First-principles data

r²SCAN gives SmPd3S4 (Pm-3n) an ε2^inter(0.5 eV) of 23, an ε2^inter(0.75 eV) of 7.4, an ε2^inter(1 eV) of 2.4, an ε2^inter(1.25 eV) of 5.7, an ε2^inter(1.5 eV) of 6.2 and an ε2^inter(2 eV) of 16.

r²SCAN predicts that TaVMn2 (Pmma) has an ε2^inter(0.5 eV) of 42, an ε2^inter(0.75 eV) of 39, an ε2^inter(1 eV) of 34, an ε2^inter(1.25 eV) of 28, an ε2^inter(1.5 eV) of 26 and an ε2^inter(2 eV) of 26.

r²SCAN gives HfS (P6_3/mmc) an ε2^inter(3 eV) of 13 and an ε2^inter(5 eV) of 7.2.

r²SCAN gives Sc4HfIn5 (P4/mmm) an ε2^inter(3 eV) of 15 and an ε2^inter(5 eV) of 11.

r²SCAN predicts that LaRu2PN (Cmcm) has an ε2^inter(3 eV) of 13 and an ε2^inter(5 eV) of 7.7.

r²SCAN predicts that Ca4ScIn5 (P4/mmm) has an ε2^inter(0.5 eV) of 70, an ε2^inter(0.75 eV) of 26, an ε2^inter(1 eV) of 18, an ε2^inter(1.25 eV) of 17, an ε2^inter(1.5 eV) of 21 and an ε2^inter(2 eV) of 17.

r²SCAN gives Hf2ZrPt9 (P4/mmm) an ε2^inter(0.5 eV) of 0.41, an ε2^inter(0.75 eV) of 1.3, an ε2^inter(1 eV) of 5.9, an ε2^inter(1.25 eV) of 15, an ε2^inter(1.5 eV) of 25 and an ε2^inter(2 eV) of 37.

r²SCAN predicts that Pd7Al2Si2 (Imm2) has an ε2^inter(0.5 eV) of 59, an ε2^inter(0.75 eV) of 51, an ε2^inter(1 eV) of 39, an ε2^inter(1.25 eV) of 27, an ε2^inter(1.5 eV) of 21 and an ε2^inter(2 eV) of 20.

r2SCAN+rVV10 predicts that La3P2 (P-3m1) has an ε2^inter(0.5 eV) of 43, an ε2^inter(0.75 eV) of 28, an ε2^inter(1 eV) of 19, an ε2^inter(1.25 eV) of 13, an ε2^inter(1.5 eV) of 9.5 and an ε2^inter(2 eV) of 3.5.

r²SCAN predicts that Sc5RuIn2 (Pbam) has an ε2^inter(3 eV) of 14 and an ε2^inter(5 eV) of 7.8.

r²SCAN gives LaNi4Zn2 (I4/mmm) an ε2^inter(0.5 eV) of 69, an ε2^inter(0.75 eV) of 46, an ε2^inter(1 eV) of 52, an ε2^inter(1.25 eV) of 46, an ε2^inter(1.5 eV) of 34 and an ε2^inter(2 eV) of 20.

r²SCAN gives Y2TiIr4P3 (P-4m2) an ε2^inter(0.5 eV) of 28, an ε2^inter(0.75 eV) of 28, an ε2^inter(1 eV) of 16, an ε2^inter(1.25 eV) of 13, an ε2^inter(1.5 eV) of 13 and an ε2^inter(2 eV) of 10.

r²SCAN predicts that Rh3Ir4Pt2 (C2/m) has an ε2^inter(0.5 eV) of 231, an ε2^inter(0.75 eV) of 114, an ε2^inter(1 eV) of 71, an ε2^inter(1.25 eV) of 54, an ε2^inter(1.5 eV) of 44 and an ε2^inter(2 eV) of 34.

r²SCAN gives Y2PSe (I4_1/amd) an ε2^inter(3 eV) of 4.2 and an ε2^inter(5 eV) of 7.8.

r²SCAN gives CaYAu2In4 (Amm2) an ε2^inter(0.5 eV) of 38, an ε2^inter(0.75 eV) of 23, an ε2^inter(1 eV) of 35, an ε2^inter(1.25 eV) of 36, an ε2^inter(1.5 eV) of 35 and an ε2^inter(2 eV) of 27.

r²SCAN predicts that Ce2ScB6C3 (P6/mmm) has an ε2^inter(0.5 eV) of 34, an ε2^inter(0.75 eV) of 23, an ε2^inter(1 eV) of 22, an ε2^inter(1.25 eV) of 24, an ε2^inter(1.5 eV) of 23 and an ε2^inter(2 eV) of 18.

r²SCAN gives V3SiC (Pnma) an ε2^inter(0.5 eV) of 83, an ε2^inter(0.75 eV) of 45, an ε2^inter(1 eV) of 37, an ε2^inter(1.25 eV) of 33, an ε2^inter(1.5 eV) of 30 and an ε2^inter(2 eV) of 23.

r²SCAN predicts that Y2Rh4GaSi3 (P-4m2) has an ε2^inter(0.5 eV) of 67, an ε2^inter(0.75 eV) of 55, an ε2^inter(1 eV) of 38, an ε2^inter(1.25 eV) of 27, an ε2^inter(1.5 eV) of 20 and an ε2^inter(2 eV) of 12.

r²SCAN predicts that PdPtGa4 (P4/mmm) has an ε2^inter(3 eV) of 10 and an ε2^inter(5 eV) of 4.0.

r²SCAN predicts that ordered Ta0.5Nb2.5C2 (C2/m) has an ε2^inter(0.5 eV) of 55, an ε2^inter(0.75 eV) of 39, an ε2^inter(1 eV) of 31, an ε2^inter(1.25 eV) of 29, an ε2^inter(1.5 eV) of 28 and an ε2^inter(2 eV) of 21.

r²SCAN predicts that Hf3Cu2Al7 (R-3m) has an ε2^inter(3 eV) of 20 and an ε2^inter(5 eV) of 10.

r²SCAN gives Y3Al4Ge2 (C2/m) an ε2^inter(3 eV) of 14 and an ε2^inter(5 eV) of 8.0.

r²SCAN predicts that Nb5Rh (Cmmm) has an ε2^inter(0.5 eV) of 105, an ε2^inter(0.75 eV) of 77, an ε2^inter(1 eV) of 61, an ε2^inter(1.25 eV) of 59, an ε2^inter(1.5 eV) of 50 and an ε2^inter(2 eV) of 28.

r²SCAN predicts that CaMgNi2In4 (Amm2) has an ε2^inter(3 eV) of 15 and an ε2^inter(5 eV) of 5.6.

r²SCAN predicts that MgCu4Al3 (P4/mmm) has an ε2^inter(3 eV) of 13 and an ε2^inter(5 eV) of 5.3.

r²SCAN gives Ba2InGa4Ge3 (P-4m2) an ε2^inter(3 eV) of 18 and an ε2^inter(5 eV) of 5.9.

r²SCAN predicts that LaScNi2 (R-3m) has an ε2^inter(0.5 eV) of 50, an ε2^inter(0.75 eV) of 35, an ε2^inter(1 eV) of 30, an ε2^inter(1.25 eV) of 26, an ε2^inter(1.5 eV) of 25 and an ε2^inter(2 eV) of 23.

r²SCAN gives EuAl4 (I4/mmm) an ε2^inter(0.5 eV) of 46, an ε2^inter(0.75 eV) of 32, an ε2^inter(1 eV) of 34, an ε2^inter(1.25 eV) of 25, an ε2^inter(1.5 eV) of 26 and an ε2^inter(2 eV) of 29.

r²SCAN gives Ca2Cu2Ge3 (Cmcm) an ε2^inter(0.5 eV) of 22, an ε2^inter(0.75 eV) of 19, an ε2^inter(1 eV) of 16, an ε2^inter(1.25 eV) of 12, an ε2^inter(1.5 eV) of 9.4 and an ε2^inter(2 eV) of 12.

r²SCAN predicts that Sr2Au4Ga3Bi (P-4m2) has an ε2^inter(0.5 eV) of 80, an ε2^inter(0.75 eV) of 44, an ε2^inter(1 eV) of 32, an ε2^inter(1.25 eV) of 24, an ε2^inter(1.5 eV) of 19 and an ε2^inter(2 eV) of 16.

r²SCAN predicts that SrTcMnP2 (I-4m2) has an ε2^inter(3 eV) of 8.2 and an ε2^inter(5 eV) of 7.6.

r²SCAN gives Mn3Pd4Sn (I4/mmm) an ε2^inter(3 eV) of 14 and an ε2^inter(5 eV) of 6.5.